Computed values

When HfAuAl (space group F-43m) (+0.5% biaxial strain in the (001) plane) is calculated with r²SCAN, the computed minimum direct energy gap is 0.960 eV.
When Nb2Mn (space group I4/mcm, no. 140) is calculated with HSE06, the lowest zone-center optical phonon frequency (negative if imaginary) is 65.15 cm^-1.
When In2TeSe (space group R3m) is calculated with rev-vdW-DF2, the formation energy per atom is -0.38 eV per atom.
We ran HSE06 on BaZn2Al (space group R-3m, no. 166) and found that its K0 is 39 GPa.
When SnZnSe2 (space group P6_3mc, no. 186) is calculated with rev-vdW-DF2, the lowest zone-center optical phonon frequency (negative if imaginary) is -68.86 cm^-1.
When FeCo5Te6 (space group R-3, no. 148) is calculated with PET-OMat-S (machine-learned potential), the K0 is 95 GPa.
We ran MACE-MPA-0 (machine-learned potential) on InAl6Sb3As4 (space group C2/m) and found that its V/N is 21.4 Å³ per atom.
When Ta2Al (space group I4/mmm, no. 139) is calculated with rev-vdW-DF2, the V/N is 17.4 Å³ per atom.
We ran PBEsol on Li2ThPbSe4 (space group P2/m) and found that its total (electronic + ionic) dielectric constant is 29.8.
We ran r²SCAN on Hg2Zn3STe4 (space group R3m) and found that its V/N is 29.3 Å³ per atom.
When GeSi9 (space group I-4) is calculated with B1WC, the computed energy band gap is 1.22 eV.
We ran MACE-MPA-0 (machine-learned potential) on CaAuZn2Si (space group I4mm, no. 107) and found that its K0 is 71 GPa.